When aniline adsorbed on Si(111), with one Cl on each top Si atom (molecular adsorption, coverage 0.87 nm⁻²) is calculated with HSE06-D3//r2SCAN+rVV10 (remark: not checked against measurements), the adsorption energy (negative if bound) is -0.43 eV.